When Pt2PdSi4 (space group R-3m) (-2.4% biaxial strain in the (0001) plane) is calculated with HSE06, the mean density of states in a window of roughly ±0.2 eV centred on EF is 0.255 states/eV per atom.